{"compound": "hexagonal InGa3N4", "space_group": "P6_3mc", "method": "an optimally tuned hybrid (PBE-based, with a spin-orbit correction)", "calculated excess of the least direct gap over the band gap, by the optimally tuned hybrid [eV]": 0.00}